First-principles data

We ran r2SCAN on ordered Hf0.4Zr0.6N (space group C2/m, monoclinic) (under +4.5% shear between [001] and [010]) and found that its density of states within about 0.2 eV of the Fermi level is 0.308 states/eV per atom.